Calculations on the transformation of SiHF(SiH$_{3}$)$_{2}$ plus H$_{2}$O into SiHF(OH)(SiH$_{3}$) plus SiH$_{4}$ under aqueous conditions (1 M undissociated species in pure water, implicit solvent only) with ωB97M-V/SMD//B3LYP-D4 (remark: checked against only a few measurements) yield a Gibbs energy of reaction at 25 °C of -112.5 kJ/mol and an electronic energy of reaction of -98.6 kJ/mol.